tetragonal ZnIn2SnAs4 (I-42m, No. 121), neutral vacancy on the Zn sublattice, Zn-rich conditions
functional: r2SCAN+rVV10
formation energy before relaxation: 2.82 eV
total magnetic moment change ΔM: 0.0 Bohr magnetons

BaMg0.5Ag1.5Ge2 (I4/mmm), random alloy
functional: r2SCAN
mean atomic volume: 23.4 Å³ per atom

Cr1.5V0.5O3 (R-3c, No. 167), substitutionally disordered alloy
functional: r2SCAN+U
mixing enthalpy ΔH_mix: 5.4 meV/atom
regular-solution interaction parameter: 0.072 eV per shared site
ρ: 5.12 g cm⁻³
deviation from Vegard's law, (V − V_Vegard)/V_Vegard: 0.1 %

triclinic Cd(H2PO3)2·H2O (P-1, No. 2)
functional: r2SCAN+rVV10
E_f: -1.46 eV/atom

alpha-ZnP2O6 (C2/c), neutral P vacancy, P-rich
functional: r2SCAN
formation energy before relaxation: 15.49 eV
total magnetic moment change ΔM: 1 Bohr magnetons

(102)-oriented tetragonal LaCuOSe surface (P4/nmm, No. 129), outermost layer CuO, subsurface Se
functional: r2SCAN
surface energy σ: 0.60 J/m^2

alpha-quartz SiO2, Hf at the Si position
functional: PBE0
remark: at or just beyond a band edge in HSE06
(1−/0) CTL above the VBM: 8.18 eV
(1−/0) CTL below the CBM: 0.37 eV

triclinic Ag2Mo2O7, vacancy on the O sublattice, 2i position, fractional coordinates 0.17, 0.05, 0.67
functional: r2SCAN with HSE06 band edges
remark: further charges may be stable
number of unpaired electrons (q = +2): 0.00
number of unpaired electrons (q = +1): 1

ZnIn2SnP4 (I-42m), In vacancy
functional: r2SCAN with HSE06 band edges
zero-phonon line for hole capture in charge state -3: 1.10 eV
reorganization energy for hole capture by the q = -3 defect: 0.13 eV
average vibrational quantum for hole capture by a center of charge -3: 20 meV
Huang–Rhys factor (lower bound) for hole capture in the -3 charge state: 6.6
classical barrier ΔE_b for non-radiative hole capture in the -3 charge state: 1.76 eV
free-to-bound emission peak (radiative hole capture, initial q = -3): 0.97 eV

orthorhombic BaSiN2 (Cmce, No. 64), Fe at the Si position
functional: r2SCAN with HSE06 band edges
emission linewidth at room temperature for electron capture by the 0 charge state: 0.60 eV

USeCl (P-1)
functional: r2SCAN+rVV10
energy above hull (E_hull): 69 meV/atom
cohesive energy E_c: 5.23 eV/atom
ρ: 6.80 g cm⁻³
formation energy per atom including spin-orbit coupling: -1.843 eV/atom

monoclinic SrSiN2 (P2_1/c, No. 14), vacancy on the Sr sublattice
functional: HSE06
(2−/1−) CTL above the VBM: 0.47 eV
(2−/1−) CTL below the CBM: 3.60 eV

orthorhombic Te2SO7 (Pmn2_1, No. 31), C at the O position, Wyckoff site 4b, x = 0.24, y = 0.91, z = 0.87, growth conditions minimizing the defect formation energy
functional: r2SCAN+rVV10 with HSE06 band edges
remark: further charges may be stable
E_f(q = -2, E_F = E_VBM): 9.98 eV

orthorhombic CuC2N3 (Cmcm, No. 63), Cd at the Cu position
functional: r2SCAN+rVV10 with HSE06 band edges
(0/1+) CTL above the VBM: 2.26 eV
(0/1+) CTL below the CBM: 1.14 eV
(1−/0) CTL above the VBM: 2.95 eV
(1−/0) CTL below the CBM: 0.45 eV

tetragonal ordered CdTe0.5Se0.5 (I-42d, No. 122), Se-on-Cd antisite, in the growth environment that most promotes this defect
functional: r2SCAN+rVV10 with HSE06 band edges
remark: further charges may be stable
E_f(q = +2, E_F = E_VBM): 1.66 eV
E_f(q = +1, E_F = E_VBM): 1.71 eV
E_f(q = 0, E_F = E_VBM): 1.94 eV
E_f(q = -1, E_F = E_VBM): 3.29 eV
E_f(q = -2, E_F = E_VBM): 4.59 eV

wurtzite GaN (P63mc), Fe on Ga's site next to a vacancy of Ga
functional: r2SCAN
(0/1+) CTL above the VBM: 0.15 eV
(1−/0) CTL above the VBM: 0.97 eV
(2−/1−) CTL above the VBM: 1.39 eV
(3−/2−) CTL above the VBM: 1.88 eV

(10-10)-oriented hexagonal Ca2NI surface (P6_3/mmc, No. 194), outermost layer I (out of Ca2I), subsurface 2 Ca (out of Ca2I) and 2 N
functional: r2SCAN
shift of the outer I atoms toward the vacuum, relative to the slab midplane: 1.03 Å

(10-1)-oriented monoclinic SrMg3Ga surface (P2_1/m, No. 11), outermost layer Sr, subsurface Mg
functional: r2SCAN
E_vac − E_F: 2.36 eV

LiNbO3-type MgTiO3 (R3c), Li on Mg's site
functional: r2SCAN with HSE06 band edges
(2+/3+) CTL above the VBM: 0.74 eV
(2+/3+) CTL below the CBM: 4.37 eV
(1−/0) CTL above the VBM: 0.93 eV
(1−/0) CTL below the CBM: 4.18 eV

orthorhombic CaAlO(BO3) (Ccc2, No. 37), vacancy on the O sublattice, on the 8d position, fractional coordinates 0.15, 0.37, 0.73
functional: r2SCAN with HSE06 band edges
remark: further charges may be stable; From another starting structure this defect rearranged the whole cell, so a lower form exists, its energies are upper limits, and its levels may be wrong
(0/2+) CTL above the VBM: 3.56 eV
(0/2+) CTL below the CBM: 3.02 eV

3R-MoSe2 (R3m), Ta on Mo's site
functional: r2SCAN+rVV10 with HSE06 band edges
(1−/0) CTL above the VBM: 0.08 eV
(1−/0) CTL below the CBM: 1.33 eV

tungstenite (WS2) (P6_3/mmc, No. 194), interstitial H atom
functional: HSE06
zero-phonon line for hole capture in charge state 0: 1.08 eV
reorganization energy for hole capture by the q = 0 defect: 0.72 eV
average vibrational quantum for hole capture by a center of charge 0: 51 meV
Huang–Rhys factor (lower bound) for hole capture in the 0 charge state: 14.1
classical barrier ΔE_b for non-radiative hole capture in the 0 charge state: 0.05 eV

(10-14)-oriented rhombohedral Hf2CN surface (R-3m, No. 166), outermost layer Hf2CN, subsurface Hf2CN
functional: r2SCAN
E_vac − E_F: 2.67 eV

rhombohedral Ca2LaNbO6 (R3, No. 146), interstitial H atom
functional: HSE06
(1−/1+) CTL above the VBM: 3.97 eV
(1−/1+) CTL below the CBM: 1.35 eV